r2SCAN+rVV10 and r2SCAN predicts that MoO₃ [Pc, monoclinic] has an elastic stiffness C44 of 19.4 GPa, an elastic stiffness C55 of 46.1 GPa, an elastic stiffness C66 of 51.7 GPa, an elastic stiffness C15 of 3.6 GPa, an elastic stiffness C25 of -1.2 GPa and an elastic stiffness C35 of -0.1 GPa. DFT (r2SCAN) gives ordered In₀.₅Al₀.₅N [Pna2₁, orthorhombic] (remark: signs depend on the cell's orientation) an ionic part of the EO coefficient r33 of 1.49 pm/V, an ionic part of the EO coefficient r13 of -0.84 pm/V, an ionic part of the EO coefficient r51 of -0.48 pm/V, an ionic part of the EO coefficient r23 of -0.86 pm/V and an ionic part of the EO coefficient r42 of -0.50 pm/V.